DFT results

## Co2HfSi2 [I4/mmm], (100) slab, 3.7 Å film
SCAN results
remark: doubtful: it includes the strain energy of another functional's geometry
surface energy γ: 2.64 J/m²

## beta-HgS [F-43m], (110) surface, 6.2 Å film
PW91 results
remark: doubtful: it includes the strain energy of another functional's geometry
surface energy γ: 0.22 J/m²

## o-zirconium ruthenium phosphide, (001) slab, 7.3 Å film
PBEsol results
surface energy γ: 2.63 J/m²

## GaAl4As5 [Imm2], (100) surface, 8.0 Å film
PBE results
remark: doubtful: it includes the strain energy of another functional's geometry
surface energy γ: 0.68 J/m²